First-principles data

(100) Ce2Mo2C3 surface (C2/m), C-terminated, with Ce beneath; r²SCAN; workfunction 4.1 eV